CuPd₂Sn (#123) was studied in mBEEF (remark: doubtful: it includes the strain energy of another functional's geometry), where its energy of mixing from Pd3Sn and Cu3Sn in the Pm-3m structure equals -59.16 meV/atom.